Calculated properties

Bi2Ca3Sr2O2 in P-4m2, no. 115 was studied in r2SCAN50, where its calculated band-gap energy equals 3.54 eV.
Cu5ScY4(101) surface in P4/mmm, no. 123 (13.3 Å film) was studied in HSE12s, where its calculated band-gap energy equals 0.00 eV.
Experimentally, bulk InPt3 (Cu3Au type, Pm-3m) has a band gap of 0 eV (a metal, no gap). InPt3(100) surface in I4/mmm, no. 139 (8.1 Å film) was studied in HSE06, where its calculated band-gap energy equals 0.00 eV.
SnCu2Sc2(101) surface in P4/mbm, no. 127 (9.3 Å film) was studied in HSE06, where its calculated band-gap energy equals 0.00 eV.
Within r2SCAN, Rb2Cs3I5(100) surface in C2/m, no. 12 (7.6 Å film) is found to have a calculated band-gap energy of 3.30 eV.
The (11-20) surface of CaHgO2 in P63/mmc (3.6 Å film) was studied in HSE06, where its calculated band-gap energy equals 4.51 eV.
Within r2SCAN+D3(BJ), Ga2Sr5(001) surface in C2/c, no. 15 (8.1 Å film) is found to have a calculated band-gap energy of 0.00 eV.
Ru5W(10-10) surface in P-62m, no. 189 (4.1 Å film) was studied in r2SCAN+rVV10, where its calculated band-gap energy equals 0.00 eV.
Within HSE06, TlRbO in C2/m, no. 12 is found to have a calculated band-gap energy of 1.94 eV.
The (11-20) surface of Zr4CuC2N in R-3m (4.9 Å film) was studied in HSE06, where its calculated band-gap energy equals 0.00 eV.
Within TM, the (110) surface of Sc3BiTe2 in I4/mmm (11.7 Å film) is found to have a calculated band-gap energy of 0.00 eV.
Within SOGGA, PbAgLa in P6_3mc, no. 186 is found to have a calculated band-gap energy of 0.00 eV.